Calculated properties

Task: estimate the PBEsol result for a freestanding sheet of RuNiCl$_6$.
Answer: CBM depth below vacuum 5.9 eV

Task: estimate the LDA result for Hf2TiSiO8 (I-4m2) (+2% biaxial strain in the (001) plane).
Answer: directionally averaged hole effective mass (harmonic mean) 2.971 mₑ, E$_{strained}$ − E$_{unstrained}$ 10.58 meV/atom and half-trace of the in-plane stress tensor (compression negative) 7.613 GPa